DFT-r2SCAN gives orthorhombic ZrTa<sub>2</sub>NbB<sub>4</sub> [No. 25] an elastic tensor component C<sub>11</sub> of 524 GPa, an elastic tensor component C<sub>12</sub> of 153 GPa, an elastic tensor component C<sub>13</sub> of 140 GPa, an elastic tensor component C<sub>22</sub> of 484 GPa, an elastic tensor component C<sub>23</sub> of 142 GPa and an elastic tensor component C<sub>33</sub> of 438 GPa. DFT-r2SCAN predicts that Sr2NdSbO6 [P21/c] has an elastic tensor component C<sub>46</sub> of 8.9 GPa.